{"compound": "arsenic vacancy with an added hydrogen atom near the interface of Al2O3 deposited on cation-terminated In0.5Ga0.5As(001)", "system": "depth 4.9 Å in In0.5Ga0.5As from interface 1, upper cation-terminated In0.5Ga0.5As(001)/Al2O3 interface", "method": "HSE", "remark": "one site in one model; a metastable level; this method missed its lab check", "transition level above valence band of In0.5Ga0.5As (+1/0) [eV]": 0.05}